When PuPb2RbBr8 (P2/m) is calculated with r2SCAN+rVV10, the minimum plutonium–bromine bond distance d_min is 2.86 angstrom, the minimum lead–bromine bond distance d_min is 2.95 angstrom and the minimum rubidium–bromine bond distance d_min is 3.29 angstrom.

When TlN2H6F (C2/c) is calculated with r2SCAN+rVV10, the minimum nitrogen–hydrogen bond distance d_min is 1.01 angstrom, the minimum hydrogen–fluorine bond distance d_min is 1.87 angstrom and the minimum thallium–nitrogen bond distance d_min is 2.59 angstrom.

We ran r2SCAN meta-GGA on Mg2Pt3Zn (P-3m1) and found that its minimum magnesium–platinum bond distance d_min is 2.65 angstrom and its minimum platinum–zinc bond distance d_min is 2.68 angstrom.

We ran r2SCAN meta-GGA on Rh6In2C (P4/mmm) and found that its minimum rhodium–carbon bond distance d_min is 2.01 angstrom and its minimum rhodium–indium bond distance d_min is 2.76 angstrom.

When U2PaCs3Te6 (C2/m) is calculated with r2SCAN+rVV10, the minimum protactinium–tellurium bond distance d_min is 3.15 angstrom, the minimum uranium–tellurium bond distance d_min is 3.17 angstrom and the minimum cesium–tellurium bond distance d_min is 3.77 angstrom.

When YCu4ZnGa2 (R-3m) is calculated with r2SCAN meta-GGA, the minimum copper–zinc bond distance d_min is 2.38 angstrom, the minimum copper–gallium bond distance d_min is 2.41 angstrom and the minimum yttrium–copper bond distance d_min is 2.96 angstrom.

When PrMo6Se8 (R-3) is calculated with r2SCAN meta-GGA, the minimum molybdenum–selenium bond distance d_min is 2.52 angstrom and the minimum praseodymium–selenium bond distance d_min is 2.91 angstrom.

When K2As (R-3m) is calculated with r2SCAN+rVV10, the As–As nearest-neighbor distance is 2.57 angstrom and the minimum potassium–arsenic bond distance d_min is 3.19 angstrom.